Computed values

Compound; Symmetry; Case; Functional; Remark; Result
Cu(111) surface under thermal ALD of Cu with [CuCl]3, HI and H2 supplied in turn; -; doses: 10 Pa for 2 s then 100 Pa for 10 s then 100 Pa for 10 s, with 5 s purges; a mean-field microkinetic model on r2SCAN+rVV10//rev-vdW-DF2 (worse than guessing on published processes); "this model missed its lab check; growth may be false or begin too cold, as the functionals may put it too far downhill"; "minimum temperature of the ALD window, scanned from 50 to 400 °C 100 °C; highest temperature of the ALD window, scanned from 50 to 400 °C 400 °C"
*SiCl2CH3 → *SiClCH3 + *Cl on the Si/Ti-terminated Ti5Si3(0001) facet; -; -; harmonic transition-state theory on RPBE//rev-vdW-DF2; "the program warned about an electronic state; no saddle was found on the path"; "log10(k_f/s⁻¹) at 200 °C 8.9; log10(k_f/s⁻¹) at 300 °C 9.9; log10(k_f/s⁻¹) at 400 °C 10.6; log10 of the reverse rate constant in s⁻¹ at 300 °C, per site at unit coverages 1.3"
polar orthorhombic (Pca21) HfO2 with La on 12.5% of the cation sites and compensating vacancies on 3.12% of the O sites, with the dopants filling adjacent cation planes in turn, normal to the polar phase's b axis; -; stress-free, Hf28La4O62 cell, uniform polarization reversal with the polar and spacer layers swapping roles; r2SCAN+rVV10; "this method missed its lab check; real films switch at far lower fields"; "intrinsic coercive field from the maximum slope of the switching path, forward 14.7 MV/cm; intrinsic coercive field from the maximum slope of the switching path, backward 10.0 MV/cm"
diamond cubic elemental silicon; -; selenium–gallium defect pair (Se_Si–Ga_Si), charge 0, spin 1/2, about C3v symmetry, nucleus: Si with 4 Si at 2.36 Å, 4.49 Å from the atom with the most spin, mean of 3 alike; r2SCAN on HSE06 geometries; probably depends on the cell's size; net unpaired spin inside the atomic Voronoi polyhedron 0.001 electrons
molybdenum monocarbide (MoC); P-6m2; cadmium impurity atoms dissolved, chemical potentials bounded by the elemental phases or spontaneous vacancy formation, competing compounds not considered; RPBE on r2SCAN geometries; the same calculation in r2SCAN missed its lab check; "equilibrium activation energy for diffusion by the Mo vacancy mechanism, relative to its most stable site (Mo-rich limit) 8.27 eV; Q (V_Mo mechanism, equilibrium, C-rich, from the most stable site) 7.91 eV"
wurtzite aluminium nitride; -; titanium–calcium defect pair (Ti_Al–Ca_Al), charge -1, spin 1/2, about Cs symmetry, nucleus: Ti with 4 N at 1.90 to 2.05 Å, part of the defect and with the most spin; HSE06; "transition-metal guests' couplings missed their lab check; much of the isotropic part may be the PAW potential's error; the orbital term is left out, and may be large"; "⁴⁷Ti hyperfine matrix eigenvalue with the smallest absolute value 21.2 MHz; intermediate-magnitude principal value of the ⁴⁷Ti hyperfine tensor 21.6 MHz; largest-magnitude principal value of the ⁴⁷Ti hyperfine tensor 69.1 MHz; core contribution to A_iso(⁴⁷Ti) 55.3 MHz"
Ti interstitial in hydrogenated amorphous silicon carbonitride (a-SiCN:H, 21 at.% H); -; charge q = +2, E_F − E_VBM = E_g/2, mean of the per-cell minimum-energy sites; r2SCAN; "not checked against measurements; the glass is a bond-switching model; the guest binds to a flaw of the glass in some cells"; "E_sol vs. bulk Ti -0.96 eV; solution energy relative to a free Ti atom -5.60 eV"
Si–Si bond cleavage by aqueous NH2O⁻ at the (100)-like SiF2-Si edge site of the H-terminated Si10 cage cluster; -; with 3 extra explicit water molecules and 1 M etchant, via an associative route; ωB97M-V/C-PCM//B3LYP-D4; this method missed its lab check; G(product complex) − G(separated reactants) at 25 °C -152.5 kJ/mol
a single Si adatom on Mo(100); -; -; transition-state theory on r2SCAN+rVV10 with PBEsol's prefactor; "this method missed its lab check on barriers; the slab's magnetism may be an artefact"; "surface-diffusion hop rate per path, second-lowest-barrier direction, 25 °C 2.2e-21 s⁻¹; surface-diffusion hop rate per path, second-lowest-barrier direction, 100 °C 1.3e-14 s⁻¹; surface-diffusion hop rate per path, second-lowest-barrier direction, 250 °C 6.4e-07 s⁻¹; surface-diffusion hop rate per path, second-lowest-barrier direction, 400 °C 0.012 s⁻¹"
a-In-Zn-O (cation ratio In:Zn = 1:2); -; "H atom (neighbours Zn at 1.87 Å (which has 3 O), In at 1.92 Å (5 O), Zn at 1.93 Å (4 O); nearest O at 2.52 and 2.63 Å) at interstitial H (charge -1; as H on metal; nearest metals Zn at 1.9 Å, In at 1.9 Å, Zn at 1.9 Å, Zn at 3.2 Å and Zn at 3.2 Å)"; HSE06 on r2SCAN geometries; "such values missed their lab check, which had only other elements; a learned potential made the glass; usually not the lowest form at this charge; includes a lasting rearrangement of the glass; the sign means little, as η is near 1"; "²H quadrupolar coupling constant (C_Q) 0.032 MHz; electric field gradient asymmetry parameter 0.95"
reaction Mo(Cp)* + H* → Mo* + CpH* on Si-terminated Mo5Si3(110); -; -; r2SCAN+rVV10//rev-vdW-DF2; this method puts whole depositions too far uphill; surface reaction energy ΔE, each adsorbate in its own cell 2.33 eV
reactant complex of the gas-phase protolysis Rh(hfac)(CO)2 + HN(CH3)2 → Rh(N(CH3)2)(CO)2 + Hhfac; -; "singlet; Hhfac: hexafluoroacetylacetone (enol), hfac: hexafluoroacetylacetonate"; PW6B95-D3(BJ)//ωB97X-D3(BJ); not checked against measurements; ΔH_298 with respect to the isolated reactants -37.0 kJ/mol
Ti2CN; I41/amd; vacancy-mediated nickel diffusion, ordered compound, not a random alloy, X_Ti–V_Ti pair (X = migrating atom); optB86b-vdW on r2SCAN geometries; not checked against measurements; E_b(solute–vacancy), with E_b > 0 for attraction 0.15 eV
a single Mn adatom at a B step (with a triangular microfacet) of Re(0001); -; -; transition-state theory on PBEsol with r2SCAN+rVV10's prefactor; the same calculation in r2SCAN+rVV10 missed its lab check on barriers; terrace hopping rate per path at 25 °C 6.9e+10 s⁻¹
germanium (Ge); Fd-3m; ordered alloy with Si substituting for 1 of 16 Ge atoms, electrically neutral F-43m cell of Ge15Si, shear loading along [11-2] on (111), fully relaxed apart from the imposed shear; HSE06 on r2SCAN geometries; "not checked against measurements; a rough estimate, from a coarse k-mesh; earlier instabilities weren't tested"; ideal shear strength (estimated at the r2SCAN peak strain) 7.36 GPa
gaseous LaH(NEtMe)2; -; name: bis(ethylmethylamido)hydridolanthanum; G0W0@ωB97X-D3(BJ)//ωB97X-D3(BJ); not checked against measurements; "negative of the energy of occupied level 1 relative to vacuum, counted from the highest, degenerate levels grouped 7.6 eV; negative of the energy of occupied level 2 relative to vacuum, counted from the highest, degenerate levels grouped 8.0 eV; negative of the energy of occupied level 3 relative to vacuum, counted from the highest, degenerate levels grouped 8.2 eV; negative of the energy of occupied level 4 relative to vacuum, counted from the highest, degenerate levels grouped 10.0 eV; negative of the energy of occupied level 5 relative to vacuum, counted from the highest, degenerate levels grouped 12.2 eV; negative of the energy of occupied level 6 relative to vacuum, counted from the highest, degenerate levels grouped 12.3 eV"
Ir; Fm-3m; cleavage through a sheet of Si on Ir sites in the (111) plane, 3.91 Si per nm² or 1 per 4 primitive cells of the plane, neutral cell, cut between atomic planes 2.22 Å apart; r2SCAN+rVV10 on r2SCAN geometries; not checked against measurements; "rigid ΔW_sep per Si atom (doped minus pure crystal) -0.59 eV; σ_max of the rigid traction–separation curve (estimated at the r²SCAN peak position) 41.7 GPa; peak traction change Δσ_max/σ_max,0 relative to the pure crystal (estimated at the r²SCAN peak opening) -7.6 %"
amorphous oxide with a metal composition of In:Ga:Zn = 3:1:2; -; "O atom (bonded to 3 In and 1 Zn; 3.00 Å from the defect) at interstitial H (charge +1; as a hydroxyl; nearest metals In at 2.5 Å, Ga at 2.5 Å, In at 2.6 Å, In at 2.7 Å and Zn at 2.8 Å)"; r2SCAN; "such values missed their lab check; a learned potential made the glass"; "oxygen-17 quadrupolar coupling C_Q -2.43 MHz; electric field gradient asymmetry parameter 0.07"
Si-H bond oxidation by HO2⁻ in water (Si cluster model SiH(SiH3)2-H); -; 1 mol L⁻¹ etchant, stepwise oxidation mechanism, no extra explicit waters; ωB97M-V/C-PCM//B3LYP-D4; "this method missed its lab check; in ωB97M-V/SMD it lies below a neighboring minimum, so is no barrier from that side; with so few waters the separated reactants lie too high, so the etchant seems too reactive"; ΔG of TS1 for Si-O bond formation at 25 °C with respect to the separate reactants 7.6 kJ/mol
2H-CdSe (P6₃mc) with Al substituting for 2.78% of the Cd, 4.9×10²⁰ cm⁻³; -; ordered neutral dopants, r2SCAN+rVV10 lattice parameters of the pristine host, spin-orbit coupling neglected; LAK on r2SCAN geometries; not checked against measurements; "Fermi energy referenced to the CBM (RBA, dopant-free host, same electron density) 1.016 eV; g(E_F) of the undoped host in the rigid-band model at equal electron concentration 1.1e+21 per eV per cm³"
Y-Mo co-doped m-HfO2 (P21/c), 6.25 cat% Y and 3.12 cat% Mo; -; zero pressure, one Hf29Y2MoO64 SQS; r2SCAN+rVV10; not checked against measurements; "short lattice constant of the pseudocubic cell 5.102 Å; intermediate pseudocubic lattice constant 5.198 Å; longest edge of the pseudocubic cell 5.269 Å"
bare GaN(10-10) surface; -; "surface Ga atom (bonded to 3 N, and to Cl of the adsorbate; 0.1 Å below the adsorbate-free surface's top heavy atom; one of 2 alike) beside intact adsorbed TiCl4, surface coverage 1.01 nm⁻²"; HSE06 ΔSCF on r2SCAN+rVV10 geometries; "its lab check passed, but had no case like this; partly dissociated, with a bond stretched by over 18%; its calibration, in a metal, may not carry over"; Ga 2p3/2 BE (vs. E_vac of the adsorbate-free surface, one-point calibration to experiment) 1122.56 eV
NiSi; Pnma; C-C pair (C off-centre on a vacant Ni site), MnP type structure, 96-site supercell; PBEsol on rescaled r2SCAN geometries; "not checked against measurements; may include binding to the vacancy beside C; the two sharing one site, which wasn't tried, may be lower; the interaction reaches far, so further shells and periodic images may matter; only an order of magnitude, with no vibrational entropy"; "log₁₀ K_pair at 100 °C (dilute-limit equilibrium ratio of pair concentration to the product of isolated-solute concentrations, all per host atom) 18.5; log₁₀ K_pair at 400 °C (dilute-limit equilibrium ratio of pair concentration to the product of isolated-solute concentrations, all per host atom) 10.4"
the aqueous cleavage of the Si-Si bond of SiH2F-SiH3 (a cluster model of silicon) by water (helped by H3PO4); -; 3 further explicit waters, etchant at 1 mol/L, associative path; ωB97M-V/SMD//B3LYP-D4; "this method missed its lab check; the change with temperature is unreliable; the vibrations don't confirm a saddle"; "Δ‡G at 80 °C (greatest increase from the reactants or any preceding local minimum) 113.7 kJ/mol; log10 of the pseudo-first-order Eyring rate constant per bond in s⁻¹ at 80 °C and 1 mol/L etchant -3.9; Δ‡G at 160 °C (greatest increase from the reactants or any preceding local minimum) 128.3 kJ/mol; log10 of the pseudo-first-order Eyring rate constant per bond in s⁻¹ at 160 °C and 1 mol/L etchant -2.5"